Calculated properties

Q: What does PBEsol+SOC give for AgFeNi (I4mm, #107) (lattice fixed to that of FeRhNi)?
A: The density of electronic states g(E) within roughly 0.2 eV on either side of the Fermi level is 0.890 states/eV per atom, the maximum site-projected spin moment is 2.549 Bohr magnetons and the maximum absolute m_orb over all atomic sites is 0.063 Bohr magnetons.

Task: estimate the HSE06 result for aluminum monotelluride (AlTe) (Fm-3m, #225).
Answer: density of electronic states g(E) within roughly 0.2 eV on either side of the Fermi level 0.436 states/eV per atom and average band velocity magnitude at E_F 9.839 10⁵ m/s